Computed values

DFT-PBE predicts that a (001) slab of Ti$_2$Sb (I4/mmm, No. 139) (film thickness 7.4 Å) has an average nearest-neighbor distance ⟨d$_{NN}$⟩ of 2.773 Å, a z$_{max}$ − z$_{min}$ of the slab's atomic positions of 4.370 Å and a shortest nearest-neighbor distance of 2.773 Å. DFT-r2SCAN gives a (001) slab of wulfenite (lead molybdate) (film thickness 9.0 Å) an average nearest-neighbor distance ⟨d$_{NN}$⟩ of 1.901 Å, a z$_{max}$ − z$_{min}$ of the slab's atomic positions of 7.779 Å and a shortest nearest-neighbor distance of 1.738 Å. PBE+D3(BJ) gives a sheet of In2SeS (R3m) (4 layers) an average nearest-neighbor distance ⟨d$_{NN}$⟩ of 2.593 Å, a thickness excluding van der Waals radii of 29.78 Å and an average interlayer spacing of 8.170 Å. r2SCAN+D3(BJ) gives a 2D sheet of Sb$_3$GaSeS$_3$Te$_2$ (Cm, No. 8) (2 ML) an average nearest-neighbor distance ⟨d$_{NN}$⟩ of 2.623 Å, a thickness excluding van der Waals radii of 15.97 Å and an average interlayer spacing of 9.421 Å.